Calculated properties

* Ta3B2 (P4/mbm, #127), (101) top surface, current in that plane and perpendicular to [010], single crystal with fully diffuse surfaces: r²SCAN + a Boltzmann size-effect model (remark: not checked against measurements; its bulk resistivity comes from a calculation that missed its lab check) line resistivity at 295 K (5 nm CD, aspect ratio 1) 44.0 μΩ-cm, line resistivity at 295 K (10 nm CD, aspect ratio 1) 27.1 μΩ-cm, line resistivity at 295 K (20 nm CD, aspect ratio 1) 18.4 μΩ-cm